Calculated properties

Formula & Case & Theory & Remark & net Bader charge of the zirconium atom in the ground state [e] & Final-state Bader charge of Zr, including the core-hole charge [e] \\
\hline
hydroxylated ($\bar{1}$11) face of monoclinic-phase ZrO$_2$ bearing 4.5 bridging OH groups per square nanometer & surface Zr atom (bonded to 6 O, and to O of the adsorbate; 1.8 Å below the adsorbate-free surface's top heavy atom) beside the adsorbed product of the step O-Zr(C5H5)(NMe2)2* + O3 → O-Zr(C5H5)(NMe2)(NMeCH2-OOOH)* (earlier: ZrCp(NMe2)3 binds at O-H and loses NMe2 as HNMe2), coverage 0.75 per nm² & r2SCAN on r2SCAN+rVV10 geometries & the product may have lower forms & 2.65 & 2.68 \\